Simulation summary

Randomly distributed substitutional Al on Ni sites in nickel monoaluminide (Pm-3m, cubic) (2.8 defects per 100 lattice sites, i.e. 6% of the Ni sublattice) was studied in DFT-PBEsol, where its shortest Ni–Ni distance equals 2.77 angstrom, its smallest separation between any nickel atom and its nearest aluminum neighbour equals 2.39 angstrom and its shortest Al–Al distance equals 2.56 angstrom.
Randomly placed Ni vacancies in NiSi (Pnma) (12.0 per 100 lattice sites, or 24% of the Ni sites) was studied in DFT-PBEsol (remark: a cell changed shape, which a film might not allow), where its shortest Ni–Ni distance equals 2.48 angstrom, its smallest separation between any nickel atom and its nearest silicon neighbour equals 2.18 angstrom and its shortest Si–Si distance equals 2.39 angstrom.
Al3Ni in amorphous form (melted and then quenched) was studied in DFT-PBEsol (remark: not fully relaxed; a learned potential made the glass), where its minimum Ni–Ni interatomic distance equals 2.38 angstrom, its minimum Ni–Al pair distance r_min equals 2.27 angstrom and its minimum Al–Al interatomic distance equals 2.51 angstrom.
Within DFT-PBEsol, randomly placed Ni atoms on Si sites in NiSi2 (Fm-3m) (2.9 per 100 lattice sites, or 4% of the Si sites) is found to have a shortest Ni–Ni distance of 2.44 angstrom, a smallest separation between any nickel atom and its nearest silicon neighbour of 2.21 angstrom and a shortest Si–Si distance of 2.59 angstrom.
Randomly placed Al vacancies in Ni2Al3 (P-3m1) (6.0 per 100 lattice sites, or 10% of the Al sites) was studied in DFT-PBEsol, where its shortest Ni–Ni distance equals 2.39 angstrom, its smallest separation between any nickel atom and its nearest aluminum neighbour equals 2.30 angstrom and its shortest Al–Al distance equals 2.65 angstrom.